First-principles data

Task: estimate the r2SCAN+rVV10 result for the band of the bend of SiH bonded to three Si (4 modes per cell) at the reacting site before the step Cl* + H* → HCl(g) (at two bonded surface atoms (Ge-Cl and Ge-H)) on otherwise hydrogen-terminated Si(110) surface (1.3 nm² cell) (remark: not checked against measurements).
Answer: IR band intensity per simulation cell (electric field along the surface normal) 1.7 km/mol